We ran HSE06 on the Al$_{\mathrm{Ga}}$-Cd$_{\mathrm{Ga}}$ complex in wurtzite gallium mononitride (space group P6$_3$mc, hexagonal) (charge 0, spin 1/2, about Cs symmetry, nucleus: Cd with 4 N at 2.14 to 2.26 Å, part of the defect, 2.26 Å from the atom with the most spin) (remark: the isotropic part lacks core polarization) and found that its isotropic hyperfine parameter a(¹¹¹Cd) is 419 MHz and its axial part (A∥ − a$_{iso}$)/2 of the cadmium-111 hyperfine interaction is -48.2 MHz.